With RPBE on r2SCAN geometries, we obtain for Nb substituted at the Ru position in non-crystalline Ru₅₀Zr₅₀ (site-averaged) (remark: not checked against measurements; a learned potential made the glass; sites were chosen for an easy hop of the host's atom) an activation barrier for a jump into an adjacent vacant Ru site of 1.19 eV.
With r2SCAN, we obtain for Nb on Ru's site in amorphous Ru37Ta37N26 (mean over sites) (remark: not checked against measurements; a learned potential made the glass; some hops end in hardly any well; only 1 site gave a value; sites were chosen for an easy hop of the host's atom) an activation barrier for a jump into an adjacent vacant Ru site of 1.40 eV and a ΔQ relative to Ru self-diffusion (ΔE_m − E_b, vacancy mechanism, E_b > 0 for attraction) of -0.68 eV.
With PBEsol on r2SCAN geometries, we obtain for Ga substituted at the Ru position in non-crystalline Ru₃₇Ta₃₇N₂₆ (site-averaged) (remark: not checked against measurements; a learned potential made the glass; some hops end in hardly any well; only 1 site gave a value; sites were chosen for an easy hop of the host's atom) an activation barrier for a jump into an adjacent vacant Ru site of 0.81 eV.
Calculations on Hf substituted at the Ru position in non-crystalline Ru₃₇Ta₃₇N₂₆ (site-averaged) with PBEsol on r2SCAN geometries (remark: not checked against measurements; a learned potential made the glass; some hops end in hardly any well; only 1 site gave a value; sites were chosen for an easy hop of the host's atom) yield an activation barrier for a jump into an adjacent vacant Ru site of 0.33 eV.
With PBEsol on r2SCAN geometries, we obtain for Zr substituted at the Ru position in non-crystalline Ru₅₀Zr₅₀ (site-averaged) (remark: not checked against measurements; a learned potential made the glass; only 1 site gave a value; sites were chosen for an easy hop of the host's atom) an activation barrier for a jump into an adjacent vacant Ru site of 0.91 eV.
With PBEsol on r2SCAN geometries, we obtain for Ge on Ru's site in amorphous Ru37Ta37N26 (mean over sites) (remark: not checked against measurements; a learned potential made the glass; some hops end in hardly any well; only 1 site gave a value; sites were chosen for an easy hop of the host's atom) an activation barrier for a jump into an adjacent vacant Ru site of 1.27 eV.